Simulation summary

orthorhombic CrVO(PO4) (Imma) by r2SCAN+rVV10 => ρ 4.05 g cm⁻³, atomisation energy per atom 5.78 eV per atom
tetragonal K3Li2CuSe3 (P-4m2) by r2SCAN meta-GGA => ρ 3.37 g cm⁻³, decomposition energy (negative if stable) 23 meV atom⁻¹, atomisation energy per atom 3.10 eV per atom
trigonal Be2(CO3)F2 (P321) by r2SCAN+rVV10 => ρ 2.63 g cm⁻³, atomisation energy per atom 5.66 eV per atom
tetragonal Cr2TiO4F2 (P4_2/mnm) by DFT (PBE) => ρ 4.40 g cm⁻³, decomposition energy (negative if stable) 55 meV atom⁻¹, atomisation energy per atom 5.63 eV per atom
triclinic Fe5Ti3O12 (P1) by r2SCAN meta-GGA => ρ 4.98 g cm⁻³, decomposition energy (negative if stable) 22 meV atom⁻¹, atomisation energy per atom 5.91 eV per atom
triclinic AlSbI6 (P-1) by DFT (PBE) => ρ 3.77 g cm⁻³, decomposition energy (negative if stable) 25 meV atom⁻¹, atomisation energy per atom 2.24 eV per atom; vs experimental value: AlSbI6 (monoclinic): density = 4.39 g/cm³ (calculated from X-ray cell)
cubic Cs2TlYI6 (Fm-3m) by r2SCAN meta-GGA => ρ 4.26 g cm⁻³, decomposition energy (negative if stable) 30 meV atom⁻¹, atomisation energy per atom 3.04 eV per atom
cubic ZrNi4Ru (F-43m) by DFT (PBEsol) => ρ 9.54 g cm⁻³, density of states at the Fermi level 1.28 per eV per atom
tetragonal ZnCrSe2 (I-42d) by DFT (PBE) => ρ 4.76 g cm⁻³, decomposition energy (negative if stable) 190 meV atom⁻¹, atomisation energy per atom 3.01 eV per atom, density of states at the Fermi level 0.44 per eV per atom
spinel Lu2MgSe4 by r2SCAN+rVV10 => ρ 6.18 g cm⁻³, decomposition energy (negative if stable) -2 meV atom⁻¹, atomisation energy per atom 5.03 eV per atom
rhombohedral TlBiTe2 (R-3m) by r2SCAN+rVV10 => ρ 8.00 g cm⁻³, decomposition energy (negative if stable) -36 meV atom⁻¹, atomisation energy per atom 2.82 eV per atom; vs experimental value: density = 8.06 g/cm³
monoclinic Mn3Sb2As (C2/c) by r2SCAN meta-GGA => ρ 6.62 g cm⁻³, decomposition energy (negative if stable) 20 meV atom⁻¹, atomisation energy per atom 3.23 eV per atom, density of states at the Fermi level 0.42 per eV per atom